{"compound": "tetragonal Ca5Ge3H", "space_group": "I4/mcm", "method": "r2SCAN", "V/N [Å³/atom]": 23.9}
{"compound": "rhombohedral ordered Hg0.2Cd0.8Te", "space_group": "R3m", "method": "r2SCAN", "V/N [Å³/atom]": 35.3}